Simulation summary

rSCAN run on Ba2CN2BrCl (space group Cm) (remark: doubtful: it includes the strain energy of another functional's geometry) finished: enthalpy of mixing ΔH_mix from the C2/m end members Ba2CN2Br2 and Ba2CN2Cl2 = 5.95 meV per atom